DFT results

With HSE, we obtain for Br substituting for Te (site 3 of 3) in Ag3VTe4 (Pmn21) (1 in 16) (remark: doubtful: it includes the strain energy of another functional's geometry) a substitution energy of -1.40 eV.

Calculations on a Rh substitutional on Hf (Rh_Hf) in HfSe3 (P2_1/m) (1 of 8 replaced) with MACE-MPA-0+D3(BJ) (machine-learned potential) yield a substitution energy of 4.30 eV.

With BEEF-vdW, we obtain for Al substituting for Mn in LiMnPO4 (Cmcm) (1 in 4) (remark: not the ground state; doubtful: it includes the strain energy of another functional's geometry) a substitution energy of -0.33 eV.

Calculations on a Sb substitutional on As (Sb_As) (site 3 of 5) in Ga2In4PAs5 (Pmm2) (1 of 10 replaced) with HSE (remark: doubtful: it includes the strain energy of another functional's geometry) yield a substitution energy of 0.59 eV.